| formula | space group | functional | remark | magnetization M [μB/atom] |
|---|---|---|---|---|
| MoN<sub>3</sub>Nd | Pna2<sub>1</sub> | r2SCAN | 4f moments left out | 0.0 |
| Cs<sub>3</sub>Cu<sub>5</sub>O<sub>4</sub> | C2/m | PBEsol | - | 0.0 |
| CaCu9Zn4 | I4/mcm | r2SCAN | - | 0.0 |
| As<sub>2</sub>Zn | Pna2<sub>1</sub> | r2SCANh | - | 0.0 |
| BeTa<sub>4</sub>Te<sub>4</sub> | Pbam | rev-vdW-DF2 | - | 0.0 |
| Ni<sub>3</sub>O<sub>4</sub>Zn | Pm-3m | r2SCAN+U | - | 0.0 |
| Cl<sub>8</sub>MnTi<sub>3</sub> | P-3m1 | r2SCAN+U+rVV10 | - | 0.2 |
| CuHgISe | Pmma | HSE06+D3 | - | 0.0 |
| C<sub>4</sub>MoV<sub>3</sub> | P6<sub>3</sub>/mmc | r2SCAN | the magnetic order is undecided | 0.1 |
| FSiY | Cmcm | r2SCAN | - | 0.0 |
| Co<sub>2</sub>RhTe<sub>4</sub> | Fd-3m | r2SCAN | - | 0.0 |
| Ti6NbCN6 | P63/mmc | r2SCAN | - | 0.0 |
| Be2AlSi3O5N3 | Pm | r2SCAN | - | 0.0 |
| HfO<sub>8</sub>W<sub>2</sub> | C2/c | r2SCAN+U | - | 0.0 |
| PbHfGeO5 | P-1 | r2SCAN | - | 0.0 |
| AlBaLaO<sub>6</sub>Ti | F-43m | r2SCAN+U | - | 0.0 |
| GePd<sub>2</sub>Sr | R-3m | r2SCAN | - | 0.0 |
| BiCa | P6<sub>3</sub>/mmc | rev-vdW-DF2 | - | 0.0 |
| Bi<sub>2</sub>O<sub>7</sub>Y<sub>6</sub> | P-4m2 | r2SCAN+rVV10 | - | 0.0 |
| Ba2YAg5S6 | C2/m | r2SCAN | - | 0.0 |
| MoFeO3 | R32, rhombohedral | r2SCAN+U | - | 0.0 |
| AuPRa<sub>2</sub> | Fm-3m | HSE06 | - | 0.0 |
| NaO<sub>2</sub>Ta | P-6m2 | r2SCAN | - | 0.0 |
| GaSn<sub>7</sub> | P-43m | r2SCAN | - | 0.0 |